DFT results

| compound | case | method | remark | O 1s core-level binding energy (CLBE, from the surface's pre-adsorption vacuum level, aligned to one measured peak) [eV] | O 1s binding energy shift relative to the substrate peak [eV] | initial-state part of BE(O 1s) − BE(substrate O 1s) [eV] | final-state (screening) contribution to the O 1s binding energy shift from the substrate line [eV] |
|---|---|---|---|---|---|---|---|
| clean m-HfO2(-111) | O atom (in C9H21O3Ti; bonded to C and Ti, and to Hf of the surface; one of 2 alike) of the adsorbed product of the step Ti(OiPr)4 → Ti(OiPr)3* + OiPr*, adsorbed at a surface density of 0.76 × 10¹⁴ per cm² | r²SCAN ΔSCF on r²SCAN+rVV10 geometries | its lab check passed, but had no case like this; the product may have lower forms | 536.90 | 1.41 | 1.02 | 0.39 |